Computed values

Compound, Space group, Case, Theory, Result
MgOsF6 (magnesium osmium fluoride), R-3, 189Os nuclear gamma resonance (NGR) spectrum, r2SCAN, quadrupole coupling eQV_zz at the Os site 32.32 mm/s; V_zz(Os) 45.4 ×10²¹ V/m²; Os-site field-gradient asymmetry parameter 0.14
TlFeOsO6 (thallium iron osmium oxide), P312, 189Os nuclear gamma resonance (NGR) spectrum, r2SCAN, quadrupole coupling eQV_zz at the Os site 0.14 mm/s; V_zz(Os) 0.19 ×10²¹ V/m²; Os-site field-gradient asymmetry parameter 0.00
Ca6IrSb2 (calcium iridium antimonide), P-62m, 121Sb nuclear gamma resonance (NGR) spectrum, r2SCAN+rVV10, quadrupole coupling eQV_zz at the Sb site -0.12 mm/s; V_zz(Sb) 0.26 ×10²¹ V/m²; Sb-site field-gradient asymmetry parameter 0.00
Pb2CdOsO6 (lead cadmium osmium oxide), P2_1/c, 189Os nuclear gamma resonance (NGR) spectrum, r2SCAN, quadrupole coupling eQV_zz at the Os site -2.45 mm/s; V_zz(Os) -3.44 ×10²¹ V/m²; Os-site field-gradient asymmetry parameter 0.86